Simulation summary

| Crystal | Symmetry | Method | Co spin magnetic moment ms [μB] |
|---|---|---|---|
| CoCO3 | R-3c, no. 167 | optB88-vdW | 2.47 |